Simulation summary

According to PBEsol on r²SCAN+rVV10 geometries, a shorted capacitor of polar (Pca21) HfO2 (001) between Cu(111) electrodes (8 cation planes thick, fcc Cu strained to fit the film, abrupt single-domain model, polarization counted from cubic fluorite) (remark: the same calculation in HSE06 missed its lab check; the electrode is strained by up to 5.3%) has a Φp (P pointing toward the interface) of 1.74 eV.

At the TASK on r²SCAN+rVV10 geometries level, a short-circuited ZrN(111)/HfO₂(001)/ZrN(111) capacitor with a polar Pca2_1 film and N-terminated electrodes (8 cation layers, rock-salt ZrN strained to match the film, abrupt interfaces, single domain, polarization referenced to cubic fluorite) (remark: the same calculation in HSE06 missed its lab check; the electrode is strained by up to 6.9%; an electrode reconstructed) shows a Φp (P pointing toward the interface) of 1.33 eV.